Computed values

Calculations on the P21/c monoclinic phase of ZrO₂ with Al dopants at 12.5% of cation sites and charge-neutralizing O vacancies at 3.12% of sites (clamped to the polar phase's (001) plane at +2% biaxial strain, in its own lowest orientation, one quasi-random Zr28Al4O62 cell) with HSE06 on r²SCAN+rVV10 geometries (remark: not checked against measurements) yield a calculated electronic band gap (counting any defect levels) of 5.25 eV. With HSE06 on r²SCAN+rVV10 geometries, we obtain for Li/Si co-substituted wurtzite AlN with cation-site fractions of 4.17% Li and 8.33% Si (stress-free, one quasi-random Al42Si4Li2N48 cell) (remark: this method missed its lab check) a calculated electronic band gap (counting any defect levels) of 4.67 eV. Calculations on wurtzite Zn0.67Mg0.33O with Ge on 4.17% of the cation sites and compensating vacancies on 4.17% of the cation sites (stress-free, one quasi-random Zn28Mg16Ge2O48 cell) with HSE06 (remark: this method missed its lab check) yield a calculated electronic band gap (counting any defect levels) of 2.80 eV. Calculations on a 5-layer stack of H-MoTe2 in AbA CaC AbA BcB CaC stacking (sites lettered from the bottom, anions in capitals) with HSE06 on r²SCAN+rVV10 geometries (remark: not checked against measurements) yield a calculated electronic band gap of 1.29 eV. Calculations on a perovskite cell of 8 SrTiO₃ units with co-substitution of 2 Sr by Nd and 2 Ti by Al (one quasi-random cell, stress-free, space group Cm) with HSE06 on r²SCAN+rVV10 geometries (remark: not checked against measurements; 4f levels left out) yield a calculated electronic band gap of 3.46 eV. Calculations on ZrO₂ in the antipolar Pbca phase with Sc substituting on 6.25% of cation sites and O-site vacancies on 1.56% (compensating) plus 3.12% (uncompensated) of O sites (stress-free, one quasi-random Zr30Sc2O61 cell) with LDA (remark: not checked against measurements) yield a calculated electronic band gap (counting any defect levels) of 0.99 eV. With HSE06 on r²SCAN+rVV10 geometries, we obtain for an antiparallel GaSe-type AlS/HfS₂ heterobilayer (AlS on top) in AbC/BaaB stacking (sites lettered from the bottom, anions in capitals, strained to a common lattice) (remark: not checked against measurements) a calculated electronic band gap of 1.65 eV. With PBEsol, we obtain for tetragonal (P42/nmc) Hf0.5Zr0.5O2 with Al on 3.12% of the cation sites, Gd on 3.12% of the cation sites and compensating vacancies on 1.56% of the O sites (stress-free, one quasi-random Hf15Zr15AlGdO63 cell) (remark: not checked against measurements; 4f levels left out) a calculated electronic band gap (counting any defect levels) of 4.11 eV. With HSE06 on r²SCAN+rVV10 geometries, we obtain for Al,Ta-codoped polar orthorhombic ZrO₂ (Pca2₁) with 6.25% Al and 6.25% Ta on the cation sites (clamped to the polar phase's (001) plane at 0% biaxial strain, in its own lowest orientation, one quasi-random Zr28Al2Ta2O64 cell) (remark: not checked against measurements) a calculated electronic band gap (counting any defect levels) of 5.28 eV. With HSE06 on r²SCAN+rVV10 geometries, we obtain for vacancy-compensated Y-doped Pca2₁ HfO₂, Y on 6.25% of cation sites and vacancies on 1.56% of O sites (clamped to the polar phase's (001) plane at +3% biaxial strain, in its own lowest orientation, one quasi-random Hf30Y2O63 cell) (remark: not checked against measurements) a calculated electronic band gap (counting any defect levels) of 5.06 eV. With HSE06 on r²SCAN+rVV10 geometries, we obtain for cubic zinc-blende BeO with 25% of the cations substituted by Zn (stress-free, one quasi-random Be36Zn12O48 cell) (remark: this method missed its lab check) a calculated electronic band gap (counting any defect levels) of 5.74 eV. With rev-vdW-DF2 with spin-orbit coupling, we obtain for the HfSe₂ monolayer supported on a polar α-In₂Se₃-like In₂Te₃ monolayer (2×2 on √3×√3 cells, rotated by 30°, the polar layer strained to fit, the polar layer's dipole away from HfSe2, which lies on its sixfold side) (remark: not checked against measurements) a calculated electronic band gap of 0.29 eV. With HSE06 on r²SCAN+rVV10 geometries, we obtain for tetragonal (P42/nmc) HfO₂ co-doped with 6.25 at.% Sc and 3.12 at.% Mo (cation basis) (stress-free, one quasi-random Hf29Sc2MoO64 cell) (remark: not checked against measurements) a calculated electronic band gap (counting any defect levels) of 3.60 eV. Calculations on centrosymmetric orthorhombic (Pbcn) Hf₀.₅Zr₀.₅O₂ with Zn dopants on 3.12% and W dopants on 3.12% of the metal sites (stress-free, one quasi-random Hf15Zr15ZnWO64 cell) with PBEsol (remark: not checked against measurements) yield a calculated electronic band gap (counting any defect levels) of 2.88 eV. With HSE06, we obtain for tetragonal (P42/nmc) ZrO₂ co-doped with 12.5 at.% Sc and 6.25 at.% Mo (cation basis) (stress-free, one quasi-random Zr26Sc4Mo2O64 cell) (remark: not checked against measurements) a calculated electronic band gap (counting any defect levels) of 3.86 eV. With HSE06 on r²SCAN+rVV10 geometries, we obtain for antipolar o-ZrO₂ (Pbca) with Sn substituted at 6.25% of the cation sites (clamped to the polar phase's (111) plane at -2% biaxial strain, in its own lowest orientation, one quasi-random Zr30Sn2O64 cell) (remark: not checked against measurements) a calculated electronic band gap (counting any defect levels) of 5.39 eV.